PBEsol run on PtS in P42/mmc finished: bulk modulus = 149 GPa
PET-OMat-S (machine-learned potential) run on Sr3CaRh6Mg2 in R3m finished: bulk modulus = 78 GPa
PET-OMAD-S (machine-learned potential) run on W₃GeO₈ in Immm, No. 71 finished: bulk modulus = 240 GPa
PET-MAD-S 1.6 (machine-learned potential) run on Cd₆Se₃Te₂S in P31m, No. 157 finished: bulk modulus = 45 GPa
PET-OMAD-S (machine-learned potential) run on V₄GaC₂As in P6̄m2, No. 187 finished: bulk modulus = 181 GPa
PBEsol run on Mg₃GaC in Pm3̄m, No. 221 finished: bulk modulus = 67 GPa
PET-OMAD-S+D3(BJ) (machine-learned potential) run on Ba₃Mg₂As₄ in C2/m, No. 12 finished: bulk modulus = 45 GPa
PBEsol run on BaSrCd4Ag2Zn2 in Amm2 finished: bulk modulus = 50 GPa